Calculated properties

1. L11 NiCu [R-3m], (10-10) surface, 4.3 Å film: PET-OMat-S (machine-learned potential) surface energy γ 2.05 J/m^2
2. ordered Cs0.5K0.5Br [No. 166], (11-20) surface plane, thickness t = 9.9 Å: PET-OMat-S (machine-learned potential) surface energy γ 0.16 J/m^2